AlxGa1−xN (x = 0.875)/AlN heterojunction on Al0.375Ga0.625N(10−10)
functional: HSE06 + SOC
electron barrier from the first layer into the second: 0.211 eV
calculated first layer's gap: 5.02 eV
calculated second layer's gap: 5.37 eV

InAs1−xPx (x = 0.8125)/In0.375Al0.625As0.75P0.25 heterojunction on InP(001)
functional: HSE06 + SOC
electron barrier from the first layer into the second: 0.587 eV
hole barrier from the first layer into the second: -0.00210 eV
calculated first layer's gap: 1.17 eV
calculated second layer's gap: 1.75 eV

CdSe0.3125Te0.6875/InP0.625Sb0.375 on CdSe0.6875Te0.3125(110)
functional: HSE06 + SOC
remark: this method failed a lab check: barrier for electrons
electron barrier from the first layer into the second: -0.499 eV

Ge0.9375Sn0.0625/Si0.625Ge0.375 on Ge(001)
functional: HSE06 + SOC
electron barrier from the first layer into the second: -0.419 eV
hole barrier from the first layer into the second: 0.476 eV
calculated first layer's gap: 0.546 eV
calculated second layer's gap: 0.602 eV

AlP/InxAl1−xP (x = 0.25) heterojunction on In0.25Al0.75P(001)
functional: HSE06 + SOC
electron barrier from the first layer into the second: 0.240 eV
hole barrier from the first layer into the second: -0.0885 eV
calculated first layer's gap: 2.04 eV
calculated second layer's gap: 2.20 eV

InxGa1−xAs (x = 0.75)/In0.3125Al0.6875As0.5625Sb0.4375 heterojunction on InP(001)
functional: HSE06 + SOC
electron barrier from the first layer into the second: 1.07 eV
hole barrier from the first layer into the second: -0.132 eV
calculated first layer's gap: 0.448 eV
calculated second layer's gap: 1.38 eV

Ge/ZnS1−xSex (x = 0.75) heterojunction on GaAs(110)
functional: HSE06 + SOC
remark: this method failed a lab check: barrier for electrons
electron barrier from the first layer into the second: 0.0279 eV

AlxGa1−xN (x = 0.1875)/InxGa1−xN (x = 0.25) heterojunction on GaN(0001)
functional: HSE06 + SOC
electron barrier from the first layer into the second: -0.867 eV
calculated first layer's gap: 3.57 eV
calculated second layer's gap: 2.30 eV

GaAs1−xSbx (x = 0.8125)/AlAs heterojunction on In0.375Al0.625As(001)
functional: HSE06 + SOC
electron barrier from the first layer into the second: -0.194 eV
hole barrier from the first layer into the second: 1.26 eV
calculated first layer's gap: 0.673 eV
calculated second layer's gap: 1.74 eV

In0.375Ga0.625As/AlAs on In0.375Ga0.625As(001)
functional: HSE06 + SOC
electron barrier from the first layer into the second: 0.537 eV
hole barrier from the first layer into the second: 0.474 eV
calculated first layer's gap: 0.743 eV
calculated second layer's gap: 1.75 eV

In0.25Ga0.75As0.6875Sb0.3125/In0.25Al0.5625Ga0.1875As0.625Sb0.375 on InP(001)
functional: HSE06 + SOC
electron barrier from the first layer into the second: 0.570 eV
hole barrier from the first layer into the second: 0.221 eV
calculated first layer's gap: 0.550 eV
calculated second layer's gap: 1.34 eV

InxGa1−xAs (x = 0.5)/In0.25Al0.75As0.8125Sb0.1875 heterojunction on InP(001)
functional: HSE06 + SOC
electron barrier from the first layer into the second: 0.832 eV
hole barrier from the first layer into the second: 0.168 eV
calculated first layer's gap: 0.652 eV
calculated second layer's gap: 1.65 eV

InxGa1−xAs (x = 0.375)/InxAl1−xP (x = 0.5) heterojunction on In0.5Al0.5P(001)
functional: HSE06 + SOC
electron barrier from the first layer into the second: 0.484 eV
hole barrier from the first layer into the second: 0.896 eV
calculated first layer's gap: 0.811 eV
calculated second layer's gap: 2.19 eV

In0.5625Al0.1875Ga0.25As/InxAl1−xAs (x = 0.3125) heterojunction on InP(001)
functional: HSE06 + SOC
electron barrier from the first layer into the second: 0.632 eV
hole barrier from the first layer into the second: 0.195 eV
calculated first layer's gap: 0.882 eV
calculated second layer's gap: 1.71 eV

Si1−xGex (x = 0.625)/Si1−xGex (x = 0.09375) heterojunction on Si(001)
functional: HSE06 + SOC
electron barrier from the first layer into the second: -0.202 eV
hole barrier from the first layer into the second: 0.556 eV
calculated first layer's gap: 0.693 eV
calculated second layer's gap: 1.05 eV

Cd0.25Mg0.75S0.8125Se0.1875/InxAl1−xP (x = 0.1875) heterojunction on GaAs0.8125P0.1875(110)
functional: HSE06 + SOC
remark: this method failed a lab check: barrier for electrons
electron barrier from the first layer into the second: -0.0666 eV

GaAs1−xSbx (x = 0.3125)/AlAs1−xSbx (x = 0.3125) heterojunction on In0.375Al0.625As(001)
functional: HSE06 + SOC
electron barrier from the first layer into the second: 0.366 eV
hole barrier from the first layer into the second: 0.473 eV
calculated first layer's gap: 0.758 eV
calculated second layer's gap: 1.60 eV

GaAs1−xSbx (x = 0.4375)/InxGa1−xP (x = 0.5) heterojunction on GaAs(001)
functional: HSE06 + SOC
electron barrier from the first layer into the second: 0.0290 eV
hole barrier from the first layer into the second: 1.05 eV
calculated first layer's gap: 0.866 eV
calculated second layer's gap: 1.94 eV

β-(AlxGa1−x)2O3 (x = 0.125)/β-(AlxGa1−x)2O3 (x = 0.75) heterojunction on β-Al1.25Ga0.75O3(001)
functional: a dielectric-dependent hybrid + SOC
electron barrier from the first layer into the second: 1.23 eV
calculated first layer's gap: 5.49 eV
calculated second layer's gap: 6.97 eV

In0.375Ga0.625As0.75P0.25/In0.5Al0.3125Ga0.1875P heterojunction on GaAs(001)
functional: HSE06 + SOC
electron barrier from the first layer into the second: 0.428 eV
hole barrier from the first layer into the second: 0.673 eV
calculated first layer's gap: 1.10 eV
calculated second layer's gap: 2.20 eV

MgS1−xTex (x = 0.125)/ZnxCd1−xS (x = 0.3125) heterojunction on Zn0.875Cd0.125Se(001)
functional: HSE06 + SOC
electron barrier from the first layer into the second: -1.12 eV
hole barrier from the first layer into the second: 0.0563 eV
calculated first layer's gap: 3.43 eV
calculated second layer's gap: 2.36 eV

Ge/Al0.4375Ga0.5625As0.375P0.625 heterojunction on GaAs(110)
functional: HSE06 + SOC
remark: this method failed a lab check: barrier for electrons
electron barrier from the first layer into the second: 0.182 eV

In0.8125Ga0.1875As/In0.5625Al0.4375As on In0.5625Al0.4375As(001)
functional: HSE06 + SOC
electron barrier from the first layer into the second: 0.550 eV
hole barrier from the first layer into the second: 0.313 eV
calculated first layer's gap: 0.423 eV
calculated second layer's gap: 1.29 eV

InAs/Al0.625Ga0.375As0.125Sb0.875 heterojunction on InP(001)
functional: HSE06 + SOC
electron barrier from the first layer into the second: 1.10 eV
hole barrier from the first layer into the second: -0.364 eV
calculated first layer's gap: 0.319 eV
calculated second layer's gap: 1.05 eV